First-principles data

substrate-free HfO$_{2}$ film with a thickness of 8 cation layers, cut parallel to the (001) plane of the polar Pca21 crystal, polar axis along c, clean surfaces, labeled by the as-cut polarization
functional: r2SCAN+rVV10
remark: this method missed its lab check; the film left that phase as it relaxed, and what it became depends on the search
bulk-referenced out-of-plane strain between cation planes 1 and 2 (labeled from the face with positive bound polarization charge): 4.5 %
bulk-referenced out-of-plane strain between cation planes 2 and 3 (labeled from the face with positive bound polarization charge): 3.8 %
bulk-referenced out-of-plane strain between cation planes 3 and 4 (labeled from the face with positive bound polarization charge): 3.3 %
bulk-referenced out-of-plane strain between cation planes 4 and 5 (labeled from the face with positive bound polarization charge): 3.1 %
bulk-referenced out-of-plane strain between cation planes 5 and 6 (labeled from the face with positive bound polarization charge): 3.3 %
bulk-referenced out-of-plane strain between cation planes 6 and 7 (labeled from the face with positive bound polarization charge): 3.8 %

free-standing (001) slab of monoclinic (P21/c) Hf$_{0.5}$Zr$_{0.5}$O$_{2}$ with 6 cation layers, Hf planes alternating with Zr planes, each surface with 1 excess O bound as peroxo species per 27 Å² cell
functional: r2SCAN+rVV10
remark: not checked against measurements
cation interlayer relaxation Δd_1,2 vs. bulk (counted from the higher-E$_{vac}$ surface): 0.9 %
cation interlayer relaxation Δd_2,3 vs. bulk (counted from the higher-E$_{vac}$ surface): 0.9 %
cation interlayer relaxation Δd_3,4 vs. bulk (counted from the higher-E$_{vac}$ surface): 1.0 %
cation interlayer relaxation Δd_4,5 vs. bulk (counted from the higher-E$_{vac}$ surface): 1.3 %
cation interlayer relaxation Δd_5,6 vs. bulk (counted from the higher-E$_{vac}$ surface): 0.9 %